Relaxed structures from a DFT study of O3 adsorbed on Ir(211) precovered with 1.6 (EtCp) per nm²

They can include metastable forms and reference structures, such as a clean host or a free molecule. Learned potentials proposed many of the starting structures, and made any amorphous part.

A slab (C21H27Ir120O3), relaxed in rev-vdW-DF2 with the first 60 atoms held:
171
Lattice="13.643 0 0 -2.7286 13.3674 0 0 0 27.5" pbc="T T F"
Ir 6.822 0 6
Ir -0.273 1.337 6
Ir 6.276 2.674 6
Ir -0.819 4.01 6
Ir 5.73 5.347 6
Ir -1.364 6.684 6
Ir 5.184 8.02 6
Ir -1.91 9.357 6
Ir 4.639 10.694 6
Ir -2.456 12.031 6
Ir 2.183 0.446 6.788
Ir 8.732 1.782 6.788
Ir 1.637 3.119 6.788
Ir 8.186 4.456 6.788
Ir 1.091 5.792 6.788
Ir 7.64 7.129 6.788
Ir 0.546 8.466 6.788
Ir 7.094 9.803 6.788
Ir 0 11.139 6.788
Ir 6.549 12.476 6.788
Ir 11.187 0.891 7.575
Ir 4.093 2.228 7.575
Ir 10.642 3.565 7.575
Ir 3.547 4.901 7.575
Ir 10.096 6.238 7.575
Ir 3.002 7.575 7.575
Ir 9.55 8.912 7.575
Ir 2.456 10.248 7.575
Ir 9.004 11.585 7.575
Ir 1.91 12.922 7.575
Ir 0 0 8.363
Ir 6.549 1.337 8.363
Ir -0.546 2.674 8.363
Ir 6.003 4.01 8.363
Ir -1.091 5.347 8.363
Ir 5.457 6.684 8.363
Ir -1.637 8.02 8.363
Ir 4.912 9.357 8.363
Ir -2.183 10.694 8.363
Ir 4.366 12.031 8.363
Ir 9.004 0.446 9.151
Ir 1.91 1.782 9.151
Ir 8.459 3.119 9.151
Ir 1.364 4.456 9.151
Ir 7.913 5.792 9.151
Ir 0.819 7.129 9.151
Ir 7.367 8.466 9.151
Ir 0.273 9.803 9.151
Ir 6.822 11.139 9.151
Ir -0.273 12.476 9.151
Ir 4.366 0.891 9.938
Ir 10.914 2.228 9.938
Ir 3.82 3.565 9.938
Ir 10.369 4.901 9.938
Ir 3.274 6.238 9.938
Ir 9.823 7.575 9.938
Ir 2.729 8.912 9.938
Ir 9.277 10.248 9.938
Ir 2.183 11.585 9.938
Ir 8.732 12.922 9.938
Ir 13.342 1.342 10.711
Ir 6.247 2.671 10.716
Ir 12.801 4.008 10.72
Ir 5.703 5.338 10.722
Ir 12.253 6.684 10.733
Ir 5.157 8.014 10.722
Ir 11.713 9.347 10.723
Ir 4.612 10.69 10.72
Ir 11.161 12.017 10.724
Ir 4.068 13.36 10.714
Ir 6.53 12.467 11.446
Ir 2.15 0.431 11.456
Ir 8.699 1.782 11.454
Ir 1.611 3.121 11.452
Ir 8.157 4.462 11.483
Ir 1.076 5.796 11.454
Ir 7.61 7.113 11.489
Ir 0.53 8.468 11.477
Ir 7.079 9.79 11.453
Ir -0.024 11.118 11.476
Ir 11.19 0.873 12.276
Ir 4.092 2.236 12.262
Ir 10.651 3.584 12.275
Ir 3.555 4.911 12.325
Ir 10.1 6.245 12.287
Ir 3.015 7.576 12.317
Ir 9.56 8.912 12.328
Ir 2.455 10.243 12.275
Ir 9.011 11.583 12.294
Ir 1.918 12.907 12.27
Ir 13.631 0.016 13.09
Ir 6.543 1.327 13.128
Ir -0.547 2.679 13.148
Ir 5.995 4.006 13.118
Ir -1.081 5.348 13.134
Ir 5.457 6.689 13.104
Ir -1.626 8.02 13.134
Ir 4.918 9.365 13.126
Ir 11.46 10.683 13.106
Ir 4.37 12.031 13.126
Ir 6.766 11.138 13.747
Ir 8.973 0.446 13.767
Ir 1.874 1.775 13.764
Ir 8.427 3.079 13.758
Ir 1.347 4.446 13.779
Ir 0.815 7.093 13.767
Ir 7.34 8.493 13.767
Ir -0.325 12.495 13.762
Ir 7.862 5.77 13.903
Ir 0.205 9.802 13.919
Ir 4.275 0.863 14.475
Ir 10.814 2.206 14.486
Ir 2.102 11.61 14.544
Ir 3.77 3.47 14.592
Ir 10.289 4.839 14.556
Ir 3.208 6.21 14.624
Ir 9.737 7.56 14.568
Ir 2.652 8.914 14.552
Ir 9.216 10.272 14.588
Ir 8.638 12.953 14.602
H -1.428 12.463 15.827
C 8.036 5.777 16.082
C 0.435 9.887 16.098
H -0.482 5.347 16.175
H 5.556 9.028 16.245
O 3.708 6.236 16.299
H 0.522 1.415 16.406
C 9.132 4.796 16.377
C 8.66 7.107 16.378
C 1.518 8.891 16.385
C 1.091 11.211 16.385
O 3.875 3.256 16.504
H 7.03 5.574 16.471
H -0.563 9.697 16.515
C 8.453 10.746 16.548
C 7.978 12.16 16.545
C 9.901 10.794 16.598
C 2.492 11.014 16.637
H 8.911 3.783 16.721
C 10.364 5.483 16.686
C 10.062 6.934 16.66
H 1.297 7.879 16.729
H 8.058 7.939 16.739
C 2.762 9.561 16.689
C 10.301 12.192 16.664
C 9.129 13.014 16.722
H 0.542 12.073 16.755
H 6.963 12.441 16.821
C -1.952 12.66 16.81
H 7.845 9.952 16.977
H 10.549 10 16.97
H 11.85 0.67 17.092
H 5.337 10.546 17.141
H 3.137 11.74 17.133
C 0.957 0.759 17.179
C -0.778 5.526 17.22
H 10.683 7.652 17.198
C 5.256 9.449 17.219
H 2.022 1.017 17.26
H 11.53 3.822 17.344
O 3.108 3.843 17.364
H -0.784 6.616 17.383
C 11.494 4.913 17.504
H -1.441 11.992 17.528
H 3.782 7.91 17.576
C 3.84 9.008 17.576
H -0.006 5.09 17.872
H 5.964 9.106 17.99
H 0.48 0.997 18.143
H 11.237 5.067 18.571
H 3.601 9.344 18.605

A slab (C21H27Ir120O3), relaxed in rev-vdW-DF2 with the first 60 atoms held:
171
Lattice="13.643 0 0 -2.7286 13.3674 0 0 0 27.5" pbc="T T F"
Ir 6.822 0 6
Ir -0.273 1.337 6
Ir 6.276 2.674 6
Ir -0.819 4.01 6
Ir 5.73 5.347 6
Ir -1.364 6.684 6
Ir 5.184 8.02 6
Ir -1.91 9.357 6
Ir 4.639 10.694 6
Ir -2.456 12.031 6
Ir 2.183 0.446 6.788
Ir 8.732 1.782 6.788
Ir 1.637 3.119 6.788
Ir 8.186 4.456 6.788
Ir 1.091 5.792 6.788
Ir 7.64 7.129 6.788
Ir 0.546 8.466 6.788
Ir 7.094 9.803 6.788
Ir 0 11.139 6.788
Ir 6.549 12.476 6.788
Ir 11.187 0.891 7.575
Ir 4.093 2.228 7.575
Ir 10.642 3.565 7.575
Ir 3.547 4.901 7.575
Ir 10.096 6.238 7.575
Ir 3.002 7.575 7.575
Ir 9.55 8.912 7.575
Ir 2.456 10.248 7.575
Ir 9.004 11.585 7.575
Ir 1.91 12.922 7.575
Ir 0 0 8.363
Ir 6.549 1.337 8.363
Ir -0.546 2.674 8.363
Ir 6.003 4.01 8.363
Ir -1.091 5.347 8.363
Ir 5.457 6.684 8.363
Ir -1.637 8.02 8.363
Ir 4.912 9.357 8.363
Ir -2.183 10.694 8.363
Ir 4.366 12.031 8.363
Ir 9.004 0.446 9.151
Ir 1.91 1.782 9.151
Ir 8.459 3.119 9.151
Ir 1.364 4.456 9.151
Ir 7.913 5.792 9.151
Ir 0.819 7.129 9.151
Ir 7.367 8.466 9.151
Ir 0.273 9.803 9.151
Ir 6.822 11.139 9.151
Ir -0.273 12.476 9.151
Ir 4.366 0.891 9.938
Ir 10.914 2.228 9.938
Ir 3.82 3.565 9.938
Ir 10.369 4.901 9.938
Ir 3.274 6.238 9.938
Ir 9.823 7.575 9.938
Ir 2.729 8.912 9.938
Ir 9.277 10.248 9.938
Ir 2.183 11.585 9.938
Ir 8.732 12.922 9.938
Ir 13.341 1.343 10.712
Ir 6.247 2.672 10.714
Ir 12.8 4.008 10.721
Ir 5.704 5.34 10.72
Ir 12.253 6.685 10.734
Ir 5.157 8.015 10.723
Ir 11.713 9.347 10.724
Ir 4.612 10.69 10.72
Ir 11.162 12.018 10.725
Ir 4.068 13.36 10.711
Ir 6.531 12.468 11.446
Ir 2.149 0.43 11.455
Ir 8.7 1.782 11.454
Ir 1.612 3.121 11.451
Ir 8.158 4.462 11.478
Ir 1.072 5.795 11.457
Ir 7.611 7.114 11.492
Ir 0.53 8.469 11.478
Ir 7.079 9.791 11.454
Ir -0.023 11.12 11.477
Ir 11.191 0.874 12.277
Ir 4.095 2.238 12.265
Ir 10.65 3.584 12.276
Ir 3.557 4.919 12.309
Ir 10.097 6.246 12.287
Ir 3.014 7.574 12.318
Ir 9.559 8.914 12.329
Ir 2.454 10.242 12.276
Ir 9.013 11.585 12.295
Ir 1.923 12.905 12.269
Ir 13.633 0.018 13.092
Ir 6.545 1.322 13.123
Ir -0.545 2.684 13.15
Ir 6.003 4.003 13.115
Ir -1.087 5.35 13.129
Ir 5.454 6.688 13.109
Ir -1.626 8.021 13.137
Ir 4.918 9.365 13.128
Ir -2.182 10.685 13.106
Ir 4.371 12.032 13.124
Ir 6.766 11.139 13.747
Ir 8.975 0.445 13.768
Ir 1.87 1.778 13.768
Ir 8.427 3.079 13.756
Ir 1.358 4.444 13.782
Ir 0.805 7.098 13.767
Ir 7.339 8.494 13.767
Ir -0.321 12.502 13.763
Ir 7.861 5.767 13.895
Ir 0.206 9.804 13.921
Ir 4.271 0.871 14.476
Ir 10.814 2.208 14.486
Ir 2.654 8.915 14.55
Ir 2.104 11.61 14.543
Ir 3.77 3.484 14.569
Ir 10.286 4.838 14.557
Ir 3.197 6.207 14.633
Ir 9.733 7.558 14.569
Ir 9.218 10.273 14.588
Ir 8.638 12.953 14.604
H -1.419 12.464 15.83
C 8.02 5.766 16.074
C 0.444 9.889 16.102
H -0.491 5.325 16.195
H 5.574 9.074 16.242
O 3.612 6.238 16.33
H 0.515 1.414 16.412
O 4.332 3.253 16.402
C 9.117 4.791 16.373
H 7.009 5.545 16.442
C 8.635 7.098 16.373
C 1.531 8.897 16.387
C 1.096 11.215 16.386
H -0.554 9.696 16.52
C 7.985 12.157 16.549
C 8.462 10.743 16.55
C 9.91 10.794 16.595
C 2.498 11.023 16.635
H 8.896 3.778 16.716
C 10.344 5.483 16.69
C 10.037 6.933 16.663
H 1.313 7.885 16.735
H 8.027 7.93 16.725
C 2.772 9.571 16.688
C 10.308 12.193 16.663
C 9.134 13.012 16.724
H 0.545 12.077 16.753
H 6.97 12.436 16.828
C -1.945 12.661 16.811
O 5.158 4.041 17.015
H 7.858 9.948 16.983
H 10.562 10.001 16.964
H 11.854 0.668 17.095
H 5.336 10.583 17.147
H 3.142 11.752 17.129
C 0.961 0.761 17.18
H 2.028 1.02 17.247
C -0.8 5.531 17.231
H 10.649 7.654 17.209
C 5.268 9.485 17.218
H 11.508 3.828 17.366
H -0.812 6.625 17.363
C 11.471 4.92 17.516
H -1.435 11.995 17.532
H 3.812 7.926 17.563
C 3.857 9.024 17.571
H -0.038 5.117 17.907
H 5.978 9.145 17.989
H 0.494 0.993 18.15
H 11.21 5.084 18.581
H 3.614 9.35 18.602

A slab (C21H27Ir120O3), relaxed in rev-vdW-DF2 with the first 60 atoms held:
171
Lattice="13.643 0 0 -2.7286 13.3674 0 0 0 27.5" pbc="T T F"
Ir 6.822 0 6
Ir -0.273 1.337 6
Ir 6.276 2.674 6
Ir -0.819 4.01 6
Ir 5.73 5.347 6
Ir -1.364 6.684 6
Ir 5.184 8.02 6
Ir -1.91 9.357 6
Ir 4.639 10.694 6
Ir -2.456 12.031 6
Ir 2.183 0.446 6.788
Ir 8.732 1.782 6.788
Ir 1.637 3.119 6.788
Ir 8.186 4.456 6.788
Ir 1.091 5.792 6.788
Ir 7.64 7.129 6.788
Ir 0.546 8.466 6.788
Ir 7.094 9.803 6.788
Ir 0 11.139 6.788
Ir 6.549 12.476 6.788
Ir 11.187 0.891 7.575
Ir 4.093 2.228 7.575
Ir 10.642 3.565 7.575
Ir 3.547 4.901 7.575
Ir 10.096 6.238 7.575
Ir 3.002 7.575 7.575
Ir 9.55 8.912 7.575
Ir 2.456 10.248 7.575
Ir 9.004 11.585 7.575
Ir 1.91 12.922 7.575
Ir 0 0 8.363
Ir 6.549 1.337 8.363
Ir -0.546 2.674 8.363
Ir 6.003 4.01 8.363
Ir -1.091 5.347 8.363
Ir 5.457 6.684 8.363
Ir -1.637 8.02 8.363
Ir 4.912 9.357 8.363
Ir -2.183 10.694 8.363
Ir 4.366 12.031 8.363
Ir 9.004 0.446 9.151
Ir 1.91 1.782 9.151
Ir 8.459 3.119 9.151
Ir 1.364 4.456 9.151
Ir 7.913 5.792 9.151
Ir 0.819 7.129 9.151
Ir 7.367 8.466 9.151
Ir 0.273 9.803 9.151
Ir 6.822 11.139 9.151
Ir -0.273 12.476 9.151
Ir 4.366 0.891 9.938
Ir 10.914 2.228 9.938
Ir 3.82 3.565 9.938
Ir 10.369 4.901 9.938
Ir 3.274 6.238 9.938
Ir 9.823 7.575 9.938
Ir 2.729 8.912 9.938
Ir 9.277 10.248 9.938
Ir 2.183 11.585 9.938
Ir 8.732 12.922 9.938
Ir 13.341 1.342 10.712
Ir 6.247 2.673 10.714
Ir 12.8 4.008 10.722
Ir 5.703 5.34 10.72
Ir 12.252 6.685 10.735
Ir 5.158 8.016 10.722
Ir 11.713 9.347 10.726
Ir 4.613 10.69 10.719
Ir 11.161 12.017 10.727
Ir 4.068 13.36 10.71
Ir 6.532 12.468 11.446
Ir 2.148 0.43 11.456
Ir 8.7 1.782 11.454
Ir 1.612 3.12 11.451
Ir 8.158 4.463 11.478
Ir 1.071 5.795 11.457
Ir 7.61 7.114 11.492
Ir 0.529 8.47 11.479
Ir 7.08 9.791 11.453
Ir -0.024 11.119 11.481
Ir 11.19 0.874 12.277
Ir 4.094 2.24 12.265
Ir 10.651 3.584 12.276
Ir 3.556 4.919 12.309
Ir 10.097 6.247 12.288
Ir 3.013 7.572 12.312
Ir 9.558 8.913 12.33
Ir 2.452 10.246 12.269
Ir 9.014 11.583 12.298
Ir 1.919 12.908 12.266
Ir 13.631 0.017 13.094
Ir 6.544 1.323 13.123
Ir 6.002 4.004 13.115
Ir -1.086 5.349 13.128
Ir 5.451 6.687 13.11
Ir -1.624 8.022 13.14
Ir 4.92 9.364 13.128
Ir -2.18 10.682 13.112
Ir 4.369 12.034 13.121
Ir -0.546 2.683 13.15
Ir 6.761 11.137 13.746
Ir 8.973 0.446 13.766
Ir 1.869 1.777 13.77
Ir 8.426 3.08 13.756
Ir 1.357 4.443 13.782
Ir 0.805 7.102 13.769
Ir 7.335 8.493 13.766
Ir -0.323 12.5 13.766
Ir 7.861 5.766 13.896
Ir 0.211 9.794 13.949
Ir 4.268 0.873 14.475
Ir 10.813 2.207 14.487
Ir 2.675 8.923 14.528
Ir 2.105 11.616 14.533
Ir 3.769 3.488 14.57
Ir 10.287 4.838 14.557
Ir 3.192 6.21 14.631
Ir 9.731 7.558 14.569
Ir 9.203 10.267 14.594
Ir 8.633 12.95 14.601
H -1.45 12.38 15.833
C 8.023 5.766 16.075
C 0.543 9.864 16.146
H -0.485 5.322 16.186
O 3.58 6.273 16.335
O 4.336 3.285 16.403
C 9.121 4.792 16.374
H 7.013 5.544 16.443
C 8.637 7.099 16.373
C 1.677 8.914 16.414
C 1.145 11.216 16.403
H 0.546 1.331 16.458
C 8.397 10.74 16.543
C 7.958 12.166 16.538
H -0.439 9.634 16.582
C 2.908 9.65 16.627
C 9.845 10.749 16.623
C 2.561 11.085 16.607
H 8.901 3.779 16.718
C 10.349 5.485 16.688
C 10.039 6.934 16.662
H 8.029 7.93 16.728
C 10.282 12.134 16.686
C 9.131 12.988 16.721
H 1.513 7.903 16.792
H 0.566 12.06 16.77
H 6.949 12.469 16.815
C -1.959 12.568 16.826
O 5.157 4.08 17.012
H 5.004 9.776 16.959
H 10.467 9.938 17.005
H 7.755 9.957 16.95
H 11.875 0.645 17.091
H 4.35 8.129 17.081
H 3.195 11.84 17.076
C 0.98 0.658 17.216
C -0.794 5.538 17.221
H 10.653 7.655 17.207
H 2.053 0.894 17.279
H -0.806 6.634 17.34
C 4.151 9.18 17.331
H 11.516 3.834 17.369
C 11.479 4.928 17.514
H -1.452 11.878 17.525
H -0.03 5.133 17.9
H 0.523 0.886 18.191
H 11.221 5.097 18.578
C 4.023 9.332 18.855
H 3.832 10.376 19.148
H 3.197 8.715 19.238
H 4.948 9.003 19.353

A slab (C21H27Ir120O3), relaxed in rev-vdW-DF2 with the first 60 atoms held:
171
Lattice="13.643 0 0 -2.7286 13.3674 0 0 0 27.5" pbc="T T F"
Ir 6.822 0 6
Ir -0.273 1.337 6
Ir 6.276 2.674 6
Ir -0.819 4.01 6
Ir 5.73 5.347 6
Ir -1.364 6.684 6
Ir 5.184 8.02 6
Ir -1.91 9.357 6
Ir 4.639 10.694 6
Ir -2.456 12.031 6
Ir 2.183 0.446 6.788
Ir 8.732 1.782 6.788
Ir 1.637 3.119 6.788
Ir 8.186 4.456 6.788
Ir 1.091 5.792 6.788
Ir 7.64 7.129 6.788
Ir 0.546 8.466 6.788
Ir 7.094 9.803 6.788
Ir 0 11.139 6.788
Ir 6.549 12.476 6.788
Ir 11.187 0.891 7.575
Ir 4.093 2.228 7.575
Ir 10.642 3.565 7.575
Ir 3.547 4.901 7.575
Ir 10.096 6.238 7.575
Ir 3.002 7.575 7.575
Ir 9.55 8.912 7.575
Ir 2.456 10.248 7.575
Ir 9.004 11.585 7.575
Ir 1.91 12.922 7.575
Ir 0 0 8.363
Ir 6.549 1.337 8.363
Ir -0.546 2.674 8.363
Ir 6.003 4.01 8.363
Ir -1.091 5.347 8.363
Ir 5.457 6.684 8.363
Ir -1.637 8.02 8.363
Ir 4.912 9.357 8.363
Ir -2.183 10.694 8.363
Ir 4.366 12.031 8.363
Ir 9.004 0.446 9.151
Ir 1.91 1.782 9.151
Ir 8.459 3.119 9.151
Ir 1.364 4.456 9.151
Ir 7.913 5.792 9.151
Ir 0.819 7.129 9.151
Ir 7.367 8.466 9.151
Ir 0.273 9.803 9.151
Ir 6.822 11.139 9.151
Ir -0.273 12.476 9.151
Ir 4.366 0.891 9.938
Ir 10.914 2.228 9.938
Ir 3.82 3.565 9.938
Ir 10.369 4.901 9.938
Ir 3.274 6.238 9.938
Ir 9.823 7.575 9.938
Ir 2.729 8.912 9.938
Ir 9.277 10.248 9.938
Ir 2.183 11.585 9.938
Ir 8.732 12.922 9.938
Ir 13.34 1.341 10.713
Ir 6.244 2.672 10.721
Ir 12.8 4.009 10.719
Ir 5.708 5.346 10.71
Ir 12.252 6.686 10.735
Ir 5.158 8.017 10.72
Ir 11.714 9.35 10.723
Ir 4.61 10.691 10.721
Ir 11.163 12.019 10.727
Ir 4.061 13.355 10.709
Ir 6.531 12.466 11.446
Ir 2.155 0.439 11.461
Ir 8.692 1.782 11.46
Ir 1.612 3.119 11.451
Ir 8.146 4.463 11.487
Ir 1.07 5.798 11.454
Ir 7.615 7.117 11.487
Ir 0.526 8.478 11.475
Ir 7.078 9.791 11.453
Ir -0.02 11.124 11.486
Ir 11.19 0.873 12.277
Ir 4.084 2.247 12.296
Ir 10.651 3.584 12.273
Ir 3.558 4.893 12.275
Ir 10.098 6.247 12.287
Ir 3.009 7.589 12.3
Ir 9.56 8.914 12.33
Ir 2.451 10.254 12.28
Ir 9.018 11.584 12.297
Ir 1.918 12.926 12.286
Ir 13.64 0.009 13.097
Ir 6.545 1.318 13.1
Ir 5.989 4.009 13.11
Ir -1.079 5.345 13.125
Ir 5.452 6.688 13.102
Ir -1.629 8.024 13.14
Ir 4.919 9.366 13.129
Ir -2.18 10.684 13.106
Ir 4.373 12.038 13.124
Ir -0.542 2.684 13.163
Ir 6.765 11.139 13.748
Ir 8.98 0.446 13.77
Ir 1.849 1.79 13.759
Ir 8.434 3.083 13.761
Ir 1.35 4.436 13.774
Ir 0.801 7.118 13.762
Ir 7.332 8.49 13.764
Ir -0.294 12.521 13.77
Ir 7.86 5.769 13.902
Ir 0.221 9.784 13.948
Ir 10.818 2.208 14.485
Ir 3.185 6.206 14.531
Ir 2.678 8.893 14.534
Ir 2.112 11.615 14.539
Ir 4.305 0.844 14.57
Ir 10.29 4.841 14.555
Ir 9.732 7.56 14.568
Ir 9.203 10.267 14.594
Ir 8.64 12.952 14.602
Ir 3.795 3.622 14.713
H -1.428 12.36 15.842
O 4.391 2.111 15.927
C 8.03 5.772 16.078
C 0.544 9.834 16.145
H -0.477 5.324 16.178
H 0.571 1.324 16.424
C 9.13 4.795 16.373
O 3.712 5.888 16.37
C 8.649 7.104 16.375
C 1.662 8.864 16.413
C 1.167 11.175 16.41
O 4.055 4.536 16.473
H 7.027 5.56 16.469
C 8.406 10.744 16.545
C 7.971 12.171 16.54
H -0.443 9.619 16.577
C 2.903 9.578 16.634
C 9.855 10.75 16.62
C 2.58 11.018 16.619
H 8.912 3.782 16.718
C 10.359 5.487 16.684
C 10.052 6.936 16.659
H 8.045 7.936 16.734
C 10.295 12.135 16.683
C 9.146 12.991 16.721
H 1.476 7.854 16.785
H 0.602 12.021 16.794
H 6.963 12.477 16.819
C -1.944 12.566 16.826
H 5.012 9.59 16.922
H 10.477 9.938 17
H 7.765 9.964 16.955
H 11.894 0.649 17.087
H 4.272 7.994 17.105
H 3.224 11.765 17.086
C 0.999 0.661 17.196
C -0.783 5.535 17.214
H 10.67 7.655 17.201
H 2.071 0.895 17.266
H -0.793 6.631 17.338
C 4.133 9.061 17.331
H 11.526 3.833 17.359
C 11.489 4.926 17.507
H -1.445 11.885 17.541
H -0.018 5.125 17.89
H 0.532 0.907 18.162
H 11.234 5.093 18.573
C 4.052 9.264 18.852
H 3.941 10.326 19.115
H 3.193 8.719 19.272
H 4.962 8.886 19.34

A slab (C21H27Ir120O3), relaxed in rev-vdW-DF2 with the first 60 atoms held:
171
Lattice="13.643 0 0 -2.7286 13.3674 0 0 0 27.5" pbc="T T F"
Ir 6.822 0 6
Ir -0.273 1.337 6
Ir 6.276 2.674 6
Ir -0.819 4.01 6
Ir 5.73 5.347 6
Ir -1.364 6.684 6
Ir 5.184 8.02 6
Ir -1.91 9.357 6
Ir 4.639 10.694 6
Ir -2.456 12.031 6
Ir 2.183 0.446 6.788
Ir 8.732 1.782 6.788
Ir 1.637 3.119 6.788
Ir 8.186 4.456 6.788
Ir 1.091 5.792 6.788
Ir 7.64 7.129 6.788
Ir 0.546 8.466 6.788
Ir 7.094 9.803 6.788
Ir 0 11.139 6.788
Ir 6.549 12.476 6.788
Ir 11.187 0.891 7.575
Ir 4.093 2.228 7.575
Ir 10.642 3.565 7.575
Ir 3.547 4.901 7.575
Ir 10.096 6.238 7.575
Ir 3.002 7.575 7.575
Ir 9.55 8.912 7.575
Ir 2.456 10.248 7.575
Ir 9.004 11.585 7.575
Ir 1.91 12.922 7.575
Ir 0 0 8.363
Ir 6.549 1.337 8.363
Ir -0.546 2.674 8.363
Ir 6.003 4.01 8.363
Ir -1.091 5.347 8.363
Ir 5.457 6.684 8.363
Ir -1.637 8.02 8.363
Ir 4.912 9.357 8.363
Ir -2.183 10.694 8.363
Ir 4.366 12.031 8.363
Ir 9.004 0.446 9.151
Ir 1.91 1.782 9.151
Ir 8.459 3.119 9.151
Ir 1.364 4.456 9.151
Ir 7.913 5.792 9.151
Ir 0.819 7.129 9.151
Ir 7.367 8.466 9.151
Ir 0.273 9.803 9.151
Ir 6.822 11.139 9.151
Ir -0.273 12.476 9.151
Ir 4.366 0.891 9.938
Ir 10.914 2.228 9.938
Ir 3.82 3.565 9.938
Ir 10.369 4.901 9.938
Ir 3.274 6.238 9.938
Ir 9.823 7.575 9.938
Ir 2.729 8.912 9.938
Ir 9.277 10.248 9.938
Ir 2.183 11.585 9.938
Ir 8.732 12.922 9.938
Ir 6.791 0.002 10.711
Ir 13.344 1.337 10.721
Ir 6.249 2.669 10.718
Ir 12.806 4.007 10.719
Ir 5.703 5.349 10.732
Ir 12.259 6.675 10.723
Ir 5.163 8.011 10.724
Ir 11.707 9.353 10.723
Ir 4.612 10.681 10.728
Ir 11.161 12.024 10.72
Ir 8.697 1.777 11.448
Ir -0.02 11.13 11.446
Ir 2.149 0.444 11.453
Ir 1.608 3.126 11.477
Ir 8.155 4.459 11.452
Ir 1.072 5.782 11.48
Ir 7.617 7.136 11.479
Ir 0.532 8.454 11.454
Ir 7.069 9.785 11.484
Ir 6.514 12.458 11.461
Ir 11.192 0.879 12.251
Ir 4.097 2.244 12.276
Ir 10.644 3.576 12.253
Ir 3.547 4.909 12.289
Ir 10.103 6.258 12.281
Ir 3.012 7.577 12.333
Ir 9.55 8.908 12.285
Ir 2.462 10.245 12.3
Ir 9.015 11.56 12.284
Ir 1.912 12.903 12.28
Ir 6.541 1.339 13.144
Ir 13.083 2.672 13.138
Ir 6.001 4.008 13.126
Ir 12.546 5.352 13.14
Ir 5.466 6.683 13.141
Ir -1.638 8.026 13.129
Ir 4.914 9.349 13.11
Ir -2.181 10.693 13.134
Ir 4.355 12.044 13.095
Ir 10.901 13.355 13.136
Ir 0.217 9.801 13.749
Ir 8.977 0.453 13.775
Ir 1.872 1.742 13.755
Ir 8.434 3.101 13.777
Ir 7.898 5.748 13.761
Ir 0.782 7.15 13.765
Ir 6.787 11.169 13.78
Ir -0.306 12.472 13.768
Ir 1.304 4.434 13.894
Ir 7.319 8.465 13.922
Ir 4.258 0.867 14.488
Ir 10.815 2.207 14.495
Ir 10.284 4.831 14.498
Ir 8.629 12.951 14.497
Ir 3.731 3.501 14.555
Ir 3.181 6.222 14.571
Ir 9.75 7.509 14.557
Ir 2.661 8.93 14.594
Ir 9.209 10.27 14.562
Ir 2.085 11.611 14.604
H 5.681 11.072 15.829
C 1.474 4.44 16.075
C 7.546 8.519 16.104
H 6.603 4.011 16.213
H -0.966 7.614 16.242
C 2.564 3.454 16.37
C 2.098 5.767 16.381
C 8.591 7.481 16.378
C 8.246 9.816 16.41
H 7.66 0.017 16.47
H 0.468 4.235 16.462
H 6.54 8.356 16.514
C 1.89 9.402 16.562
C 3.336 9.422 16.617
C 9.642 9.559 16.645
C 1.44 10.824 16.555
H 2.34 2.441 16.711
C 3.796 4.138 16.689
C 3.497 5.588 16.666
H 8.325 6.476 16.71
C 9.863 8.096 16.681
C 3.765 10.81 16.673
C 2.608 11.656 16.719
H 1.501 6.597 16.754
H 7.728 10.678 16.824
H 0.433 11.12 16.845
C 5.163 11.251 16.821
H 1.272 8.621 17.001
H 3.962 8.617 17.002
H 10.321 10.259 17.134
H 2.62 12.679 17.091
H 4.113 6.305 17.213
C -1.288 7.935 17.247
C 5.364 12.705 17.224
H 4.957 2.473 17.346
C 6.288 4.184 17.253
H -1.219 9.034 17.281
H 6.435 12.944 17.296
H 6.272 5.273 17.422
H 10.869 6.365 17.418
C 4.916 3.563 17.515
C 10.932 7.461 17.529
H 5.67 10.558 17.517
H 7.046 3.751 17.922
H -0.597 7.535 18.004
H 4.9 12.92 18.199
H 4.645 3.708 18.579
H 10.683 7.683 18.586
O 1.818 8.016 19.857
O 0.063 7.587 21.146
O 1.312 7.921 21.06
